Simulation summary

## single Co atom adsorbed on a pseudomorphic W bilayer on Ta(110)
RPBE results
remark: the same calculation in r2SCAN+rVV10 missed its lab check on metal adatoms; the added element's arrangement is assumed
atomic adsorption energy with respect to the isolated atom (negative means binding): -4.098 eV

## Cl-terminated Si(100)-(2×1), one Cl per dimer atom, etch step (*Si)2(*SiCl)GeCl + Cl(g) → (*Si)(*SiCl)GeCl2 + *Si• (Cl• breaking the Ge-Si back bond, from the Ge side; Ge in place of the reacting Si atom), 1.18 nm² supercell
r2SCAN+rVV10 results
bond length of the newly formed Ge–Cl bond in the product state: 2.20 angstrom

## GaAs(110) (clean surface), surface As atom (bonded to 3 Ga, and to Al of the adsorbate; 0.1 Å below the adsorbate-free surface's top heavy atom; one of 2 alike) beside the adsorbed product of the step AlMe3 → AlMe2* + Me*, adsorption density 0.74 nm⁻²
r2SCAN+rVV10 results
remark: the product may have lower forms
shortest As–Ga bond: 2.40 angstrom
length of the longest arsenic–gallium bond: 2.58 angstrom
As(surface)-Al(adsorbate) bond distance: 2.56 angstrom

## amorphous SiO2 with 4.1 OH per nm², band of the O-C stretch of CH3 bonded to O (the 2nd highest in wavenumber of 3 such; one mode per cell) at the reacting site before the step O-H* + O-Hf(OMe)3* → (O)2Hf(OMe)2* + MeOH (earlier: Hf(OMe)4 monomer binds at O-H and loses OMe as MeOH), 1.5 nm² cell
PBEsol results
remark: not checked against measurements; one small patch, and a learned potential made the glass; rough, from few k-points
in-plane IR intensity per cell (x + y): 370 km/mol

## Br-substituted γ-InSe (R3m, 2% Br on the Se site, 3.4×10²⁰ cm⁻³), bulk layered crystal, periodic array of neutral dopants, site beside 3 In (in its layer's upper half, along z), at the undoped r2SCAN+rVV10 lattice, site symmetry 3m
r2SCAN+rVV10 results
remark: not checked against measurements; another form is close in energy, and other methods may prefer it
average Br nearest-neighbor distance: 2.826 angstrom
magnitude of the Br off-centring from the lattice site: 0.11 angstrom
average distance from the original host atom to its nearest neighbors before substitution: 2.645 angstrom

## Si–N bond cleavage in water of the SiON model cluster Si(OSiH3)3–NHSiH3 by HF with added H3PO4, microsolvated by 3 additional H2O, c(preassociated etchant) = 1 mol/L, associative path
PBE0-D3(BJ)/SMD//B3LYP-D4 results
remark: this method missed its lab check
relative Gibbs energy of the pre-reactive complex (25 °C, separated reactants as zero): 23.0 kJ/mol
free energy of TS1 with respect to the isolated reactants at 25 °C (Si–F formation with 2 H transfers): 59.0 kJ/mol
Gibbs free energy change for forming the intermediate adduct from the separated reactants at 25 °C: 10.2 kJ/mol
ΔG‡(TS2) with respect to the separated reactants for Si–N bond scission at 25 °C: 23.8 kJ/mol
Gibbs free energy change from the separated reactants to the product complex at 25 °C: -26.1 kJ/mol

## Ir(111) + 3.9 O/nm² (adsorbed on the bare surface), 0.76 nm² supercell
r2SCAN+rVV10 results
remark: from a provisional projection
average O-Ir ICOHP for added O at an fcc hollow site bonded to 3 Ir: -3.25 eV
bond order (ICOBI) averaged over the bonds from added O in a face-centred cubic (fcc) hollow to its 3 Ir neighbours: 0.45

## fluorinated anatase TiO2(101), with 5.2 terminal F and 5.2 bridging F per nm², after adsorbing 0.9 HF per nm², 1.16 nm² supercell
r2SCAN+rVV10 results
remark: from a provisional projection
average H–F ICOHP of added H bonded to 1 F: -9.40 eV
mean ICOBI per H–F bond, added H with 1 F neighbours: 0.70

## monolayer WSe2, one impact of a neutral 35 eV Ar atom, normal incidence, impact line 0.51 Å from a top Se atom and 1.48 Å from a W atom 1.7 Å below the top, slab at 0 K
r2SCAN+rVV10 on r2SCAN geometries results
remark: not checked against measurements; a longer run might end differently; one trajectory, not a mean
E(relaxed slab) + E(departed species at rest) − E(initial slab) − E(free projectile): 5.59 eV

## diamond (carbon), complex of substitutional N and a H interstitial (N_C–H_i), overall spin moment 1 μB when the defect charge is +1, 0 μB when it is 0
HSE06 results
remark: such values missed their lab check
structural relaxation energy of the q = +1 state from the atomic positions of the q = 0 state: 0.49 eV
mean number of phonons emitted (Huang–Rhys factor) on relaxing in charge state +1 from the charge 0 geometry: 3.8
effective phonon energy ħΩ in charge state +1, along the +1/0 configuration coordinate: 129 meV
structural relaxation energy of the q = 0 state from the atomic positions of the q = +1 state: 0.69 eV
mean number of phonons emitted (Huang–Rhys factor) on relaxing in charge state 0 from the charge +1 geometry: 5.0
effective phonon energy ħΩ in charge state 0, along the +1/0 configuration coordinate: 139 meV

## 4H-silicon carbide in #186, complex of Ti on the Si site and a N interstitial (Ti_Si–N_i), polytype 4H, total charge Q = +2, local symmetry Cs
PBEsol at r2SCAN's lattice results
N-C bond distance at the defect site: 1.275 angstrom

## the reaction CH3CH2I* → CH3CHI* + H* on Ru(0001) precovered with 3.1 Me-amd per nm², 1.59 nm² cell, Me-amd: N,N'-dimethylacetamidinate
rev-vdW-DF2 results
remark: not checked against measurements
energy of reaction with all species adsorbed separately: 1.41 eV

## reaction Ti(HN(CH3)2)(N(CH3)2)Cp(NH)* → Ti(N(CH3)2)Cp(NH)* + HN(CH3)2* on N/Ti-terminated TiN(100)
rev-vdW-DF2 results
remark: this method puts whole depositions too far uphill
energy of reaction with all species adsorbed separately: -1.48 eV

## tantalum nitride in #189, Pt diffusion by exchange with a vacancy, occupying the Ta lattice site, associated with a missing Ta atom
RPBE on r2SCAN geometries results
remark: not checked against measurements; activation energies built on it missed their lab check
diffusion barrier along [001]: 3.35 eV
upper bound on the 3D migration barrier: 5.12 eV
highest saddle-point energy for solute jumps, relative to the most stable solute–vacancy pair: 3.18 eV

## otherwise clean InSb(110), reaction AsH3(g) + Cl* → AsH2* + HCl(g) (exchange with a surface group; the molecule's H atom bonds to the surface group's Cl atom, and the rest of the molecule stays on the surface) at a surface In atom, a neighbouring Sb bears H, 1.80 nm² cell
transition-state theory on rev-vdW-DF2//r2SCAN+rVV10 results
remark: not checked against measurements; a higher saddle may lie on the way; the barrier may be largely the molecule's release from another site
log rate (base 10, s⁻¹ per free site) with the gas at 1 Torr as the initial state, at 300 °C: -7.5
log rate (base 10, s⁻¹ per free site) with the gas at 1 Torr as the initial state, at 400 °C: -6.0
log rate (base 10, s⁻¹ per free site) with the gas at 1 Torr as the initial state, at 500 °C: -4.8
base-10 logarithm of the rate constant (s⁻¹) at 300 °C, with the adsorbed state as the initial state: -1.5
base-10 logarithm of the rate constant (s⁻¹) at 400 °C, with the adsorbed state as the initial state: 0.6
base-10 logarithm of the rate constant (s⁻¹) at 500 °C, with the adsorbed state as the initial state: 2.2

## SiO2 on 4H-SiC(0001) and (000-1), O atom (bonded to 2 Si at 1.62 to 1.65 Å with an angle of 122°; 2.3 Å from the defect's centre; 3.0 Å into the amorphous SiO2 from the interface at the Si face (0001) of 4H-SiC) at a Si dangling bond (backed by three O) with added Cl (charge 0; 5.0 Å into the amorphous SiO2 from the interface at the Si face (0001) of 4H-SiC) in a stack
HSE06 ΔSCF results
remark: atoms' shifts narrowly missed their lab check; one small model of the interface
O 1s core-level shift relative to the same atom in the defect-free structure: 0.23 eV

## amorphous indium-zinc oxide (1:1 In:Zn), In atom (neighbours O at 2.04, 2.08, 2.09 and 2.16 Å; nearest metal Zn at 3.06 Å; 2.76 Å from the defect) at interstitial H (charge +1; as a hydroxyl; nearest metals In at 2.6 Å, In at 2.6 Å, In at 2.8 Å, Zn at 2.9 Å and Zn at 3.1 Å)
LAK ΔSCF on r2SCAN geometries results
remark: not checked against measurements; a learned potential made the glass; without the cell's charged background, about 0.2 eV higher per unit of positive charge
In 3d XPS binding energy shift vs. the mean over In atoms in the defect-free film: 0.47 eV

## gas-phase dissociative electron attachment e⁻ + VH(NHMe)3 → V(NHMe)3⁻ + H
ωB97M-V//ωB97X-D3(BJ) results
remark: not checked against measurements
thermodynamic energy threshold E_thr at 0 K: 1.89 eV

## amorphous In-Ga-Zn-O (In:Ga:Zn = 1:3:6), Zn atom (bonded to 3 O; 3.41 Å from the defect) at an O vacancy (charge +2; the missing O was bonded to 1 In and 3 Zn; nearest metals Zn at 2.0 Å, Zn at 2.0 Å, In at 2.4 Å, Zn at 2.5 Å and Zn at 2.9 Å)
r²SCAN results
remark: not checked against measurements; a learned potential made the glass; without the cell's charged background, about 0.2 eV higher per unit of positive charge; with the core hole its sign may differ
Zn 1s XPS binding energy shift (initial-state approximation) referenced to the mean of all Zn sites in the defect-free film: 0.56 eV
initial-state Zn 1s core-level binding energy shift relative to the same atom in the defect-free structure: -0.11 eV

## Lu on Mo's site in free-standing monolayer 2H-MoS2
HSE06 results
remark: such values missed their lab check
transition level ε(2-/-) measured from the VBM: 2.05 eV
transition level ε(2-/-) measured down from the CBM: 0.17 eV
CTL (-1/-2) w.r.t. vacuum: -4.33 eV

## dissociation of MoO2Br2* into MoO2Br* and Br* on the Si-terminated (112) surface of tetragonal MoSi2 precovered with 16.9 Si/nm², supercell area of 1.24 nm²
harmonic transition-state theory on optB88-vdW//rev-vdW-DF2 results
remark: the same calculation in rev-vdW-DF2 missed its lab check on clean surfaces' barriers; the layer has a lower arrangement that the search missed; the surface itself rearranges; counts from the reactant's rearranged layer; the top may be too high, as its layer is in a higher form than the reactant's; may be too fast, as any rise to the separated fragments isn't counted
log10 of the reaction probability per gas-surface collision at 300 °C: 0.0

## alpha-quartz germanium dioxide in #152, N on the O site (NO), overall spin moment 1 μB when the defect charge is 0, 0 μB when it is -1
HISS results
remark: such values missed their lab check
photoluminescence linewidth at 0 K for recombination of a conduction-band electron with the defect in charge state 0: 0.56 eV
emission bandwidth at 0 K for hole capture by a center of charge -1: 0.56 eV

## Cu(100) (clean surface), ordered monolayer of the thiol C11H22S (R-SH → RS* + ½ H2, R = undec-10-enyl), areal density 4.51 nm⁻², 2-molecule supercell
optB88-vdW on rev-vdW-DF2 geometries results
remark: not checked against measurements; noisy by about 0.05 eV
Φ_bare: 4.85 eV

## amorphous indium-gallium oxide (1:5 In:Ga), O atom (bonded to 1 In and 2 Ga; 2.64 Å from the defect) at an O vacancy holding one H (charge +1; as H on metal; the missing O was bonded to 1 In and 2 Ga; nearest metals Ga at 1.7 Å, In at 2.1 Å, Ga at 2.3 Å, Ga at 3.2 Å and Ga at 3.4 Å)
LAK on r2SCAN geometries results
remark: such values missed their lab check; a learned potential made the glass
¹⁷O quadrupole coupling C_Q (eQV_zz/h): 5.76 MHz